Calculated properties

[HSE06 on r2SCAN geometries] a-InGaZnO4 at a low density of 5.53 g/cm³, Zn atom (bonded to 4 O at 1.92 to 1.99 Å) (the higher in coupling of 2 such), undefected host, quenched structure no. 6 (remark: such values missed their lab check; a learned potential made the glass): quadrupole coupling C_Q of ⁶⁷Zn = -8.2 MHz